hybrid DFT (HSE06) run on corundum (aluminum oxide), substitutional Si impurity at the Al site paired with a substitutional Zn impurity at the Al site, charge -1, spin 1/2, about C1 symmetry, nucleus: O with 1 Si at 1.74 Å and 3 Al at 1.89 to 2.08 Å, 1.74 Å from the atom with the most spin (remark: this charge is never the stable one) finished: principal component of A(¹⁷O) with the smallest absolute value = -97.5 MHz, principal component of A(¹⁷O) with the second-largest magnitude = -98.1 MHz, largest-magnitude principal value of the ¹⁷O hyperfine tensor = -122 MHz, core correction A1c to the ¹⁷O Fermi-contact hyperfine coupling = 4.29 MHz
hybrid DFT (HSE06) run on monoclinic zirconium dioxide [P2₁/c], substitutional F impurity at the O site paired with a substitutional Ge impurity at the Zr site, charge 0, spin 1/2, on the O site with 3 Zr at a mean 2.09 Å, about C1 symmetry, nucleus: O with 1 Ge at 1.83 Å and 2 Zr at 2.07 to 2.17 Å, 1.83 Å from the atom with the most spin (remark: this charge is never the stable one) finished: principal component of A(¹⁷O) with the smallest absolute value = -32.4 MHz, principal component of A(¹⁷O) with the second-largest magnitude = -32.6 MHz, largest-magnitude principal value of the ¹⁷O hyperfine tensor = -67.5 MHz, core correction A1c to the ¹⁷O Fermi-contact hyperfine coupling = 8.88 MHz
hybrid DFT (HSE06) run on alpha-quartz silica, substitutional Hf impurity at the Si site paired with a substitutional N impurity at the O site, charge +1, spin 1, about C1 symmetry, nucleus: O with 2 Si at 1.60 to 1.62 Å, 2.62 Å from the atom with the most spin finished: principal component of A(¹⁷O) with the smallest absolute value = -6.30 MHz, principal component of A(¹⁷O) with the second-largest magnitude = -7.50 MHz, largest-magnitude principal value of the ¹⁷O hyperfine tensor = -14.3 MHz, core correction A1c to the ¹⁷O Fermi-contact hyperfine coupling = 2.12 MHz
hybrid DFT (HSE06) run on monoclinic hafnia [P2₁/c], substitutional N impurity at the O site paired with Li at an interstitial site, charge +1, spin 1/2, on the O site with 3 Hf at a mean 2.08 Å, about C1 symmetry, nucleus: O with 3 Hf at 2.07 to 2.15 Å and 1 Li at 2.27 Å, 2.67 Å from the atom with the most spin (remark: this charge is never the stable one) finished: principal component of A(¹⁷O) with the smallest absolute value = -7.80 MHz, principal component of A(¹⁷O) with the second-largest magnitude = -7.99 MHz, largest-magnitude principal value of the ¹⁷O hyperfine tensor = -27.4 MHz, core correction A1c to the ¹⁷O Fermi-contact hyperfine coupling = 5.20 MHz
hybrid DFT (HSE06) run on tetragonal STO [I4/mcm], substitutional Cd impurity at the Ti site, charge -1, spin 1/2, about C1 symmetry, nucleus: O with 1 Ti at 1.79 Å, 1 Cd at 2.15 Å and 4 Sr at 2.62 to 2.99 Å, 4.87 Å from the atom with the most spin (remark: this charge is never the stable one; some of the distortion may be the host's own) finished: principal component of A(¹⁷O) with the smallest absolute value = -2.26 MHz, principal component of A(¹⁷O) with the second-largest magnitude = -2.36 MHz, largest-magnitude principal value of the ¹⁷O hyperfine tensor = -8.40 MHz, core correction A1c to the ¹⁷O Fermi-contact hyperfine coupling = 1.64 MHz
hybrid DFT (HSE06) run on beta-silicon nitride, substitutional Hf impurity at the Si site paired with a substitutional O impurity at the N site, charge 0, spin 1/2, on the N site with 3 Si at a mean 1.73 Å, about Cs symmetry, nucleus: O with 2 Si at 1.70 Å and 1 Hf at 2.08 Å, part of the defect, 2.08 Å from the atom with the most spin (remark: this charge is never the stable one) finished: principal component of A(¹⁷O) with the smallest absolute value = -1.35 MHz, principal component of A(¹⁷O) with the second-largest magnitude = 5.18 MHz, largest-magnitude principal value of the ¹⁷O hyperfine tensor = 5.23 MHz, core correction A1c to the ¹⁷O Fermi-contact hyperfine coupling = 0.61 MHz
hybrid DFT (HSE06) run on rutile titanium dioxide, substitutional Mg impurity at the Ti site paired with an O monovacancy, charge +1, spin 1/2, about C1 symmetry, nucleus: O with 3 Ti at 1.92 to 2.10 Å, 2.59 Å from the atom with the most spin (remark: this charge is never the stable one) finished: principal component of A(¹⁷O) with the smallest absolute value = -1.72 MHz, principal component of A(¹⁷O) with the second-largest magnitude = -2.30 MHz, largest-magnitude principal value of the ¹⁷O hyperfine tensor = -29.2 MHz, core correction A1c to the ¹⁷O Fermi-contact hyperfine coupling = 7.67 MHz
hybrid DFT (HSE06) run on hafnon (hafnium silicate), substitutional F impurity at the O site paired with Si on the Hf site, charge +2, spin 1/2, about C1 symmetry, nucleus: O with 1 Si at 1.64 Å and 2 Hf at 2.15 to 2.23 Å, 2.55 Å from the atom with the most spin finished: principal component of A(¹⁷O) with the smallest absolute value = 0.40 MHz, principal component of A(¹⁷O) with the second-largest magnitude = 0.94 MHz, largest-magnitude principal value of the ¹⁷O hyperfine tensor = -48.9 MHz, core correction A1c to the ¹⁷O Fermi-contact hyperfine coupling = 13.7 MHz